Simulation summary

formula & symmetry & case & functional & mean distance between the dopant and its 3 nearest neighbours [Å] & change in cell volume per atom [%] \\
\hline
CuTiO3 & P-1, no. 2 & P_O (site 3 of 3), 1 in 18 & r2SCAN & 1.820 & 21.70 \\
Li2O & Pnma, no. 62 & Pd_Li (3-fold site), 12.5% Pd & PBEsol & 2.240 & 26.02 \\